Computed values

Y5Pd2As (space group I4/mcm) by r2SCAN (remark: metallic, and in good metals electrons carry most of the heat) → bulk/shear modulus ratio 3.39, longitudinal acoustic velocity 4.04 km s⁻¹, shear wave velocity 1.86 km s⁻¹, average sound velocity 2.09 km s⁻¹, TD 214 K, amorphous limit of the lattice thermal conductivity 0.51 W/(m K)